Calculated properties

## Ag<sub>8</sub>In<sub>3</sub>Sn [R3m, #160], uniaxial strain ∥ [0001]: +3%
rev-vdW-DF2 results
remark: doubtful
electronic DOS in a window of about ±0.4 eV centered on the Fermi energy: 0.359 states/eV per atom

## Mg2HgZnSe3S [Cm]
hybrid DFT (HSE06) results
calculated bandgap: 2.22 eV